At the GAM level, Cu₂Fe₄Ni₃Pt₃ [I4/mmm] (remark: doubtful: it includes the strain energy of another functional's geometry) shows an energy of mixing from Fe2Ni3Cu and Fe2Pt3Cu in the P4/mmm structure of -7.864 meV/atom.